First-principles data

MACE-MPA-0 (machine-learned potential) run on TiZrC2 (No. 123), neutral Va_C defect (next to 4 Ti and 2 Zr), 32-atom cell, from the pure elements finished: defect formation energy = 0.30 eV